DFT results

Compound; Symmetry; Method; Magnitude of the longitudinal piezoelectric coefficient d33 along c [pC/N]
rhombohedral Al3CrO6; R3; r²SCAN, for one domain at 0 K; 0.2
cubic Ca3Te4Zn; P-43m; r²SCAN+rVV10, for one domain at 0 K; 0.0
orthorhombic silicon monotelluride; Cmc21; r²SCAN+rVV10, for one domain at 0 K; 3.5
chalcopyrite magnesium silicon arsenide; -; r²SCAN+rVV10, for one domain at 0 K; 0.0
Na2HgSiO4; I-42m; r²SCAN, for one domain at 0 K; 0.0
Mg2Zn3SeS4; I-4m2; r²SCAN, for one domain at 0 K; 0.0
wurtz-stannite CdLi2S4Sn; -; r²SCAN, for one domain at 0 K; 7.8
Li8CoO6; P63cm; r²SCAN+U, for one domain at 0 K; 0.1
tetragonal AlInS4Zn; I-4; r²SCAN, for one domain at 0 K; 0.0
rhombohedral B36CCa3Ge9; R3m; r²SCAN, for one domain at 0 K; 0.0
Zn2GeSe4; I-4; r²SCAN, for one domain at 0 K; 0.0
cubic Fe4MnO8Zn; F-43m; r²SCAN+U, for one domain at 0 K; 0.0
orthorhombic barium indate; -; r²SCAN, for one domain at 0 K; 5.1
tetragonal AlCuTe4Zn2; I-4; r²SCAN, for one domain at 0 K; 0.0
zinc telluride; -; r²SCAN+rVV10, for one domain at 0 K; 0.0
orthorhombic CdMg3S4; Pmn21; r²SCAN+rVV10, for one domain at 0 K; 11.8